We ran r²SCAN on SrCa2O3 [P-3m1] and found that its calculated density is 4.02 g/cm³, its energy relative to the most stable decomposition products is 25 meV per atom and its cohesive energy is 5.52 eV atom⁻¹.